O interstitial in amorphous In-Zn-O (In:Zn = 1:5), charge -2, as an oxide ion, with O bonded to Zn at 1.96 Å, Zn at 2.08 Å, In at 2.15 Å, In at 2.19 Å
functional: r²SCAN
remark: a learned potential made the glass
highest harmonic vibrational frequency of the defect atoms (host fixed): 525 cm-1
atoms-in-molecules (AIM) charge on that oxygen atom: -1.29 e

polar orthorhombic (Pca21) Hf0.5Zr0.5O2 with Sr on 3.12% of the cation sites and compensating vacancies on 1.56% of the O sites, (001) film at -3% biaxial strain, one quasi-random Zr16Hf15SrO63 cell, uniform polarization reversal through the tetragonal structure
functional: HSE06 on r2SCAN+rVV10 geometries
remark: not checked against measurements
switching barrier E_b: 52.2 meV per formula unit

(101̄0) face of GaN whose topmost Ga atoms each carry one NH₂ and whose topmost N atoms each carry one H, band of the rock of CH3 bonded to Si (the highest in wavenumber of 3 such; 3 modes per cell) at the reacting site after the step N-H* + SiMe3(NMe2) → N-SiMe3* + HNMe2, 1.0 nm² surface cell
functional: PBEsol
remark: not checked against measurements; another conformer than in r2SCAN+rVV10; the product may have lower forms; rough, from few k-points
IR band intensity per simulation cell (sum over both field directions parallel to the surface): 260 km/mol

N_Si at a Si dangling-bond site backed by three Si atoms near the Si(001)/SiO₂ interface, 0.8 Å from interface 2 on the Si side
functional: HSE06
remark: one site in one model
integrated spin density in charge state -2: 0.00 Bohr magnetons
nearest-neighbour distance of the N atom (N–Si), q = -2: 1.653 angstrom
partial charge of the nitrogen atom from intrinsic atomic orbitals, charge state -2: -1.10 e

Nb on Ta's site in amorphous TaC, mean over sites
functional: r²SCAN
remark: not checked against measurements; a learned potential made the glass
substitution energy relative to bulk Nb and bulk Ta: -0.07 eV

amorphous SiO₂ surface with 4.1 OH groups per square nanometer, reaction O-H* + O-Sn(OMe)3* → (O)2Sn(OMe)2* + MeOH (later ligand exchange; following O-H* + Sn(OMe)4 → O-Sn(OMe)3* + MeOH; the grafted Sn is bonded to one O and one OH of the surface), cell area 1.45 nm²
functional: rev-vdW-DF2//r2SCAN+rVV10
remark: r2SCAN+rVV10 missed its lab check on barriers; one patch of a glass that a learned potential made
activation energy: 0.51 eV
reverse barrier from the adsorbed products: 0.53 eV
overall ΔE‡ including the desorption step (greatest rise from any state to any that follows it): 0.77 eV

wurtzite AlN (P63mc), Ge on Al's site next to Ge on Al's site, charge +1, spin 1/2, about Cs symmetry, nucleus: Ge with 4 N at 1.82 to 1.89 Å, part of the defect, 3.22 Å from the atom with the most spin
functional: DD-PBE0 on HSE06 geometries
remark: this charge is never the stable one; rough, as it's sensitive to the k-mesh; the isotropic part lacks core polarization
isotropic ⁷³Ge hyperfine constant: -3.14 MHz
anisotropic ⁷³Ge hyperfine coupling constant b (A∥ = a + 2b): -1.29 MHz

wurtzite Al0.67Sc0.33N with Zn on 2.08% of the cation sites and Hf on 2.08% of the cation sites, stress-free, one quasi-random Al30Sc16HfZnN48 cell, lowest unconstrained path found for polarization reversal in 48 formula units
functional: r2SCAN+rVV10
remark: not checked against measurements; its saddle is one of uniform reversal
switching barrier E_b: 67.2 meV per formula unit

reaction Ir(MeCp)(chd)* → Ir(chd)* + (MeCp)* on Ir(211) precovered with 5.5 H per nm², 1.82 nm² cell, chd: 1,3-cyclohexadiene
functional: r2SCAN+rVV10//rev-vdW-DF2
remark: the same calculation in rev-vdW-DF2 missed its lab check on clean surfaces' barriers
TS energy vs. gas-phase reactant: -4.08 eV

carbon substituting for oxygen together with added hydrogen near the amorphous Al₂O₃/amorphous InGaZnO₄ interface, 0.1 Å deep in a-InGaZnO₄, measured from interface 2
functional: HSE06
remark: one site in one model; includes a wider rearrangement of the stack; an unsure charge correction; its depth differs with its charge; the passivant doesn't stay bonded at the defect; not checked against measurements
passivation reaction energy referenced to H₂ molecules, with the Fermi level at mid-gap of amorphous InGaZnO₄ (negative = exothermic): -1.61 eV

Hf(CH3)2(NH3)Cp2 adsorbed on Hf/N-terminated HfN(100)
functional: RPBE//rev-vdW-DF2
remark: the same calculation in rev-vdW-DF2 missed its lab check; an adsorbate's ring lies on the surface, and has nearly left its metal
E_f (vs. Hf(s), CH₄(g), NH₃(g), H₂(g)): 13.19 eV

rhombohedral yttrium oxide fluoride (R3̄m), nickel interstitial defect (Niᵢ)
functional: r2SCAN with HSE06 band edges
remark: a lower state may be missing; less sure for a partly filled d or f shell; an unsure finite-size correction; the carriers may be the host's own; a charge may not be stable; the host's gap may be too narrow
(4+/3+) defect level above the top of the valence band: 0.41 eV
(4+/3+) defect level below the bottom of the conduction band: 6.23 eV
(3+/2+) defect level above the top of the valence band: 0.90 eV
(3+/2+) defect level below the bottom of the conduction band: 5.74 eV

amorphous Ga-Zn oxide (Ga:Zn = 5:1), O atom (bonded to 3 Ga; 3.35 Å from the defect) at an O vacancy holding one H (charge +1; as H on metal; the missing O was bonded to 2 Ga and 1 Zn; nearest metals Ga at 2.0 Å, Ga at 2.0 Å, Zn at 2.6 Å, Ga at 3.1 Å and Ga at 3.3 Å)
functional: LAK on r2SCAN geometries
remark: such values missed their lab check; a learned potential made the glass
¹⁷O NMR quadrupolar coupling parameter C_Q: 4.72 MHz

reaction HfCp2Cl2(g) + 11/3 SiH2Cl2(g) → HfSi(s) + 5/3 CpH(g) + 5/3 SiHCl3(g) + SiCl2(g) + 5/6 C2H4(g) + 7/3 HCl(g)
functional: optB88-vdW//rev-vdW-DF2
remark: this method missed its lab check, putting depositions too far uphill
electronic reaction energy ΔE_r: 5.37 eV
reaction Gibbs energy at 200 °C with all gaseous species at partial pressures of 1 bar: 3.40 eV
reaction Gibbs energy at 300 °C with all gaseous species at partial pressures of 1 bar: 2.99 eV
reaction Gibbs energy at 400 °C with all gaseous species at partial pressures of 1 bar: 2.59 eV

ZnEt2 adsorbed on bare Ag(111), coverage 0.87 × 10¹⁴ cm⁻², molecular state
functional: r2SCAN+rVV10
shortest Zn-Ag bond length between adsorbate and surface: 2.71 angstrom
largest change in Zn–C bond distance upon adsorption: 0.053 angstrom

Mg- and Nb-codoped o-HfO₂ (Pca2₁), Mg at 3.12% and Nb at 6.25% of the cation sublattice, unstressed, one Hf₂₉Nb₂MgO₆₄ special quasi-random structure, single-domain, long axis labelled 1, positive 3 along the polarization relative to the fluorite parent phase
functional: PBEsol
remark: not checked against measurements
piezoelectric strain constant d33: -2.0 pm/V
piezoelectric strain constant d31: -3.3 pm/V
piezoelectric strain constant d32: -1.9 pm/V
piezoelectric strain constant d15: -2.9 pm/V
piezoelectric strain constant d24: 8.0 pm/V
thin-film piezoelectric coefficient d33,f along c, substrate-clamped: -3.54 pm/V